crystal; space group; method; theoretical energy band gap [eV]
CoPt5; P4/mmm; DFT-r2SCAN; 0.00